| Compound | Symmetry | System | Functional | Result |
|---|---|---|---|---|
| Heusler SnCo2Mn | - | point defect Li_Co, 25% Li | PBEsol+DMFT | largest screened d-shell local moment in the paramagnetic phase 3.444 μB; largest instantaneous d-shell moment m_inst 3.608 μB |
| Nb4Ba5O15 | P-3m1, No. 164 | point defect Li_Nb (3-fold site), 1 in 4 | DFT-r2SCAN | lattice parameter along the a axis 5.799 Å; c-axis length 12.10 Å; change in cell volume per atom 1.947 % |